formula  space group  case  theory  remark  bulk modulus B [GPa]  experiment
Sc5PBi4  No. 71  -  PET-OMat-S (machine-learned potential)  -  63  -
Pb7S2Se2Te3  No. 166  -  MACE-MPA-0 (machine-learned potential)  -  42  -
K2NiH4  No. 139  -  r2SCAN  -  18  -
RbKNaAs  No. 186  -  PBEsol  -  16  -
Ti6SiGe5  No. 5  -  SevenNet-l3i5 (machine-learned potential)  -  127  -
Ba3ZnTaNbO9  No. 156  -  MACE-MPA-0 (machine-learned potential)  -  129  -
CaPb2Te3  No. 71  -  PET-OMat-S (machine-learned potential)  -  38  -
Cu3CaTe4  P-43m  -  SevenNet-l3i5 (machine-learned potential)  -  40  -
RuO2  Pa-3  -  PBEsol  -  314  bulk modulus 399 GPa (cubic Pa-3)
Mn23Si6  No. 225  under 1.5 GPa  SevenNet-l3i5 (machine-learned potential)  -  185  -
Sr2NiO3F  P4/nmm  -  r2SCAN  -  113  -
Sr2TiRuO6  No. 225  -  PBEsol  -  190  -
Au4AgPd  C2/m  -  PET-MAD-S 1.6 (machine-learned potential)  -  116  -
MnCr6Ga6  No. 71  -  PET-OMat-S (machine-learned potential)  -  128  -
Pd2Bi  No. 36  -  r2SCAN  -  116  -
Fe7Pt3PdNi3  No. 99  with the lattice vectors of Fe7Co3PdNi3  r2SCAN  doubtful: it relaxed to a cell whose proportions differ from the given one's by over 8%  287  -
GeSiO3  No. 13  -  r2SCAN  -  47  -
YScNb2Si2  No. 46  -  SevenNet-0 (machine-learned potential)  -  109  -
Na2SiMoN4  No. 82  -  PBEsol  -  80  -
NaLaNb2O6  No. 123  -  MACE-MPA-0 (machine-learned potential)  -  186  -
CsHgAlP2  C2/m  -  PET-MAD-S 1.6 (machine-learned potential)  -  26  -
Cs3Ag2I  No. 123  -  vdW-DF2  -  10  -
Mo4AlGeC2  No. 187  -  PBEsol  -  213  -
Ti4VGa3  No. 139  -  PBEsol  -  138  -
Ti3Mo5  Im-3m  on the lattice of V3Mo5  SevenNet-l3i5 (machine-learned potential)  -  276  -
Fe2Pt3Ni2  No. 160  -  EAM (force field)  -  186  -
MgIn2SnN4  No. 121  -  PET-OMat-S (machine-learned potential)  -  118  -
PbBi2HfO6  R3  on the lattice of CaBi2HfO6  PBEsol  -  97  -
CaSnCl6  No. 148  -  PET-OMat-S (machine-learned potential)  -  16  -
Lu2Co3NiSi4  Ibam  Ibam order with 50% unlike pairs  PET-OMat-S (machine-learned potential)  -  146  -
VNi2Al  No. 225  -  PBEsol  -  199  -
W2MoSi2  No. 127  -  PET-OMat-S (machine-learned potential)  -  225  -